Calculated properties

| Compound | Symmetry | System | Functional | Remark | Result |
|---|---|---|---|---|---|
| Pt13In9 | C2/m | r2SCAN structure, axes b < c < a | PBEsol + Boltzmann transport with a constant mean free path | the same calculation in r2SCAN missed its lab check; the mean Hall coefficient's sign depends on the scattering that is assumed | directionally averaged low-field Hall coefficient R0 at T = 295 K -1.53 ×10⁻¹⁰ m³/C |
| LaPdSn2 | Cmcm, #63 | structure optimized with r2SCAN, axes chosen so that b > c > a | r2SCAN + Boltzmann transport with a constant mean free path | this method missed its lab check; a component's sign depends on the scattering that is assumed; so anisotropic that a polycrystal's value can lie far from the mean | ordinary low-field Hall coefficient RH for B ∥ a at 295 K (negative for electrons) 7.59 ×10⁻¹⁰ m³/C; ordinary RH at 295 K (H ∥ b, low-field limit, negative if electron-like) 1.62 ×10⁻¹⁰ m³/C; normal Hall coefficient at 295 K in a weak magnetic field parallel to c (negative for n-type conduction) -0.172 ×10⁻¹⁰ m³/C; directionally averaged low-field Hall coefficient R0 at T = 295 K 3.01 ×10⁻¹⁰ m³/C |
| MnP-type TeZr | - | structure optimized with r2SCAN, axes chosen so that a > c > b | HSE06 + Boltzmann transport with a constant relaxation time | the same calculation in r2SCAN missed its lab check on Hall coefficients for a constant mean free path | ordinary low-field Hall coefficient RH for B ∥ a at 295 K (negative for electrons) -14.3 ×10⁻¹⁰ m³/C; ordinary RH at 295 K (H ∥ b, low-field limit, negative if electron-like) 23.3 ×10⁻¹⁰ m³/C; normal Hall coefficient at 295 K in a weak magnetic field parallel to c (negative for n-type conduction) -16.2 ×10⁻¹⁰ m³/C; directionally averaged low-field Hall coefficient R0 at T = 295 K -2.42 ×10⁻¹⁰ m³/C |
| Au2La | P6/mmm, #191 | at the r2SCAN equilibrium geometry | LAK + Boltzmann transport with a constant mean free path | the same calculation in r2SCAN missed its lab check; the lattice has imaginary phonons at 295 K in one or more functionals | ordinary low-field Hall coefficient RH for B ∥ a at 295 K (negative for electrons) 0.753 ×10⁻¹⁰ m³/C; normal Hall coefficient at 295 K in a weak magnetic field parallel to c (negative for n-type conduction) 0.755 ×10⁻¹⁰ m³/C; directionally averaged low-field Hall coefficient R0 at T = 295 K 0.754 ×10⁻¹⁰ m³/C |
| KNb4O6 | P4/mmm | r2SCAN structure | PBEsol + Boltzmann transport with a constant relaxation time | the same calculation in r2SCAN missed its lab check on Hall coefficients for a constant mean free path | ordinary low-field Hall coefficient RH for B ∥ a at 295 K (negative for electrons) 1.19 ×10⁻¹⁰ m³/C; normal Hall coefficient at 295 K in a weak magnetic field parallel to c (negative for n-type conduction) 1.20 ×10⁻¹⁰ m³/C; directionally averaged low-field Hall coefficient R0 at T = 295 K 1.19 ×10⁻¹⁰ m³/C |
| Ge3Ni5 | C2/c, #15 | r2SCAN-relaxed structure, c < b < a | HSE06 + Boltzmann transport with a constant mean free path | the same calculation in r2SCAN missed its lab check | directionally averaged low-field Hall coefficient R0 at T = 295 K 1.14 ×10⁻¹⁰ m³/C |
| Heusler InPd2Sc | Fm-3m, #225 | at the r2SCAN equilibrium geometry | r2SCAN with spin–orbit coupling + Boltzmann transport with a constant mean free path | the same calculation in r2SCAN missed its lab check; the lattice has imaginary phonons at 295 K in one or more functionals | ordinary RH at 295 K (low-field limit, negative if electron-like) 0.984 ×10⁻¹⁰ m³/C |
| Hf2Pt3 | I4/mmm, #139 | at the r2SCAN equilibrium geometry | r2SCAN + Boltzmann transport with a constant mean free path | this method missed its lab check; the lattice has imaginary phonons at 295 K in one or more functionals; a component's sign depends on the scattering that is assumed | ordinary low-field Hall coefficient RH for B ∥ a at 295 K (negative for electrons) 1.11 ×10⁻¹⁰ m³/C; normal Hall coefficient at 295 K in a weak magnetic field parallel to c (negative for n-type conduction) -0.068 ×10⁻¹⁰ m³/C; directionally averaged low-field Hall coefficient R0 at T = 295 K 0.716 ×10⁻¹⁰ m³/C |
| Os | P63/mmc | r2SCAN structure | r2SCAN + Boltzmann transport with a constant mean free path | this method missed its lab check; the mean Hall coefficient's sign depends on the scattering that is assumed; the bands' parts of the mean Hall coefficient nearly cancel, so unequal scattering could change even its sign | ordinary low-field Hall coefficient RH for B ∥ a at 295 K (negative for electrons) 0.150 ×10⁻¹⁰ m³/C; normal Hall coefficient at 295 K in a weak magnetic field parallel to c (negative for n-type conduction) -0.397 ×10⁻¹⁰ m³/C; directionally averaged low-field Hall coefficient R0 at T = 295 K -0.032 ×10⁻¹⁰ m³/C |
| YPtP | P-6m2 | r2SCAN structure | HSE06 + Boltzmann transport with a constant mean free path | the same calculation in r2SCAN missed its lab check; a component's sign depends on the scattering that is assumed | ordinary low-field Hall coefficient RH for B ∥ a at 295 K (negative for electrons) -1.34 ×10⁻¹⁰ m³/C; normal Hall coefficient at 295 K in a weak magnetic field parallel to c (negative for n-type conduction) 13.0 ×10⁻¹⁰ m³/C; directionally averaged low-field Hall coefficient R0 at T = 295 K 3.45 ×10⁻¹⁰ m³/C |
| GePd2Y | Pnma, #62 | r2SCAN-relaxed structure, c < b < a | r2SCAN + Boltzmann transport with a constant relaxation time | this method missed its lab check on Hall coefficients for a constant mean free path; so anisotropic that a polycrystal's value can lie far from the mean | ordinary low-field Hall coefficient RH for B ∥ a at 295 K (negative for electrons) -12.4 ×10⁻¹⁰ m³/C; ordinary RH at 295 K (H ∥ b, low-field limit, negative if electron-like) 3.01 ×10⁻¹⁰ m³/C; normal Hall coefficient at 295 K in a weak magnetic field parallel to c (negative for n-type conduction) -9.48 ×10⁻¹⁰ m³/C; directionally averaged low-field Hall coefficient R0 at T = 295 K -6.29 ×10⁻¹⁰ m³/C |
| In5Y3 | Cmcm, #63 | relaxed using the r2SCAN functional, b the shortest axis and c the longest | r2SCAN with spin–orbit coupling + Boltzmann transport with a constant relaxation time | the same calculation in r2SCAN missed its lab check on Hall coefficients for a constant mean free path; the mean Hall coefficient's sign depends on the scattering that is assumed | ordinary low-field Hall coefficient RH for B ∥ a at 295 K (negative for electrons) -1.17 ×10⁻¹⁰ m³/C; ordinary RH at 295 K (H ∥ b, low-field limit, negative if electron-like) -5.79 ×10⁻¹⁰ m³/C; normal Hall coefficient at 295 K in a weak magnetic field parallel to c (negative for n-type conduction) -5.47 ×10⁻¹⁰ m³/C; directionally averaged low-field Hall coefficient R0 at T = 295 K -4.15 ×10⁻¹⁰ m³/C |
| Li2BaSi | Pmmn | r2SCAN structure, axes a < c < b | r2SCAN + Boltzmann transport with a constant relaxation time | this method missed its lab check on Hall coefficients for a constant mean free path; its Fermi surface is small, so slight doping could change this greatly; the mean Hall coefficient's sign depends on the scattering that is assumed; so anisotropic that a polycrystal's value can lie far from the mean | ordinary low-field Hall coefficient RH for B ∥ a at 295 K (negative for electrons) -114 ×10⁻¹⁰ m³/C; ordinary RH at 295 K (H ∥ b, low-field limit, negative if electron-like) -126 ×10⁻¹⁰ m³/C; normal Hall coefficient at 295 K in a weak magnetic field parallel to c (negative for n-type conduction) 240 ×10⁻¹⁰ m³/C; directionally averaged low-field Hall coefficient R0 at T = 295 K -0.153 ×10⁻¹⁰ m³/C |
| GeIrTi | Pnma, #62 | relaxed using the r2SCAN functional, b the shortest axis and c the longest | HSE06 + Boltzmann transport with a constant mean free path | the same calculation in r2SCAN missed its lab check | ordinary low-field Hall coefficient RH for B ∥ a at 295 K (negative for electrons) -1.34 ×10⁻¹⁰ m³/C; ordinary RH at 295 K (H ∥ b, low-field limit, negative if electron-like) 1.06 ×10⁻¹⁰ m³/C; normal Hall coefficient at 295 K in a weak magnetic field parallel to c (negative for n-type conduction) -0.769 ×10⁻¹⁰ m³/C; directionally averaged low-field Hall coefficient R0 at T = 295 K -0.349 ×10⁻¹⁰ m³/C |
| Hf5NiSb3 | P6_3/mcm, #193 | at the r2SCAN equilibrium geometry | r2SCAN + Boltzmann transport with a constant relaxation time | this method missed its lab check on Hall coefficients for a constant mean free path; the mean Hall coefficient's sign depends on the scattering that is assumed; so anisotropic that a polycrystal's value can lie far from the mean | ordinary low-field Hall coefficient RH for B ∥ a at 295 K (negative for electrons) 0.963 ×10⁻¹⁰ m³/C; normal Hall coefficient at 295 K in a weak magnetic field parallel to c (negative for n-type conduction) -11.0 ×10⁻¹⁰ m³/C; directionally averaged low-field Hall coefficient R0 at T = 295 K -3.01 ×10⁻¹⁰ m³/C |
| Mg3Ir | P63cm | r2SCAN structure | HSE06 + Boltzmann transport with a constant mean free path | the same calculation in r2SCAN missed its lab check; the mean Hall coefficient's sign depends on the scattering that is assumed | ordinary low-field Hall coefficient RH for B ∥ a at 295 K (negative for electrons) -0.261 ×10⁻¹⁰ m³/C; normal Hall coefficient at 295 K in a weak magnetic field parallel to c (negative for n-type conduction) -0.188 ×10⁻¹⁰ m³/C; directionally averaged low-field Hall coefficient R0 at T = 295 K -0.237 ×10⁻¹⁰ m³/C |
| H2Hf2Pd | I4/mmm, #139 | at the r2SCAN equilibrium geometry | PBEsol + Boltzmann transport with a constant relaxation time | the same calculation in r2SCAN missed its lab check on Hall coefficients for a constant mean free path; a component's sign depends on the scattering that is assumed | ordinary low-field Hall coefficient RH for B ∥ a at 295 K (negative for electrons) -1.08 ×10⁻¹⁰ m³/C; normal Hall coefficient at 295 K in a weak magnetic field parallel to c (negative for n-type conduction) 0.533 ×10⁻¹⁰ m³/C; directionally averaged low-field Hall coefficient R0 at T = 295 K -0.546 ×10⁻¹⁰ m³/C |
| Ga5Pd | I4/mcm, #140 | at the r2SCAN equilibrium geometry | r2SCAN with spin–orbit coupling + Boltzmann transport with a constant mean free path | the same calculation in r2SCAN missed its lab check; so anisotropic that a polycrystal's value can lie far from the mean | ordinary low-field Hall coefficient RH for B ∥ a at 295 K (negative for electrons) 2.93 ×10⁻¹⁰ m³/C; normal Hall coefficient at 295 K in a weak magnetic field parallel to c (negative for n-type conduction) 1.78 ×10⁻¹⁰ m³/C; directionally averaged low-field Hall coefficient R0 at T = 295 K 2.55 ×10⁻¹⁰ m³/C |
| C15 YIr2 | Fd-3m | r2SCAN structure | r2SCAN with spin–orbit coupling + Boltzmann transport with a constant mean free path | the same calculation in r2SCAN missed its lab check; the mean Hall coefficient's sign depends on the scattering that is assumed | ordinary RH at 295 K (low-field limit, negative if electron-like) -0.192 ×10⁻¹⁰ m³/C |
| Li3In2 | R-3m | r2SCAN structure | PBEsol + Boltzmann transport with a constant mean free path | the same calculation in r2SCAN missed its lab check | ordinary low-field Hall coefficient RH for B ∥ a at 295 K (negative for electrons) 2.54 ×10⁻¹⁰ m³/C; normal Hall coefficient at 295 K in a weak magnetic field parallel to c (negative for n-type conduction) 5.39 ×10⁻¹⁰ m³/C; directionally averaged low-field Hall coefficient R0 at T = 295 K 3.49 ×10⁻¹⁰ m³/C |
| Al3Ge4La2 | Cmce, #64 | structure optimized with r2SCAN, axes chosen so that b > c > a | HSE06 + Boltzmann transport with a constant mean free path | the same calculation in r2SCAN missed its lab check; the mean Hall coefficient's sign depends on the scattering that is assumed; so anisotropic that a polycrystal's value can lie far from the mean | ordinary low-field Hall coefficient RH for B ∥ a at 295 K (negative for electrons) -0.522 ×10⁻¹⁰ m³/C; ordinary RH at 295 K (H ∥ b, low-field limit, negative if electron-like) 3.87 ×10⁻¹⁰ m³/C; normal Hall coefficient at 295 K in a weak magnetic field parallel to c (negative for n-type conduction) -3.52 ×10⁻¹⁰ m³/C; directionally averaged low-field Hall coefficient R0 at T = 295 K -0.060 ×10⁻¹⁰ m³/C |
| CsCl-type ScZn | - | at the r2SCAN equilibrium geometry | HSE06 + Boltzmann transport with a constant mean free path | the same calculation in r2SCAN missed its lab check; the mean Hall coefficient's sign depends on the scattering that is assumed | ordinary RH at 295 K (low-field limit, negative if electron-like) 1.28 ×10⁻¹⁰ m³/C |
| Sc5Si3 | P6_3/mcm, #193 | at the r2SCAN equilibrium geometry | LAK + Boltzmann transport with a constant relaxation time | the same calculation in r2SCAN missed its lab check on Hall coefficients for a constant mean free path | ordinary low-field Hall coefficient RH for B ∥ a at 295 K (negative for electrons) -7.57 ×10⁻¹⁰ m³/C; normal Hall coefficient at 295 K in a weak magnetic field parallel to c (negative for n-type conduction) -13.8 ×10⁻¹⁰ m³/C; directionally averaged low-field Hall coefficient R0 at T = 295 K -9.65 ×10⁻¹⁰ m³/C |
| GeNiY | Pnma, #62 | relaxed using the r2SCAN functional, b the shortest axis and c the longest | r2SCAN + Boltzmann transport with a constant mean free path | this method missed its lab check | ordinary low-field Hall coefficient RH for B ∥ a at 295 K (negative for electrons) 4.37 ×10⁻¹⁰ m³/C; ordinary RH at 295 K (H ∥ b, low-field limit, negative if electron-like) -0.032 ×10⁻¹⁰ m³/C; normal Hall coefficient at 295 K in a weak magnetic field parallel to c (negative for n-type conduction) 2.95 ×10⁻¹⁰ m³/C; directionally averaged low-field Hall coefficient R0 at T = 295 K 2.43 ×10⁻¹⁰ m³/C |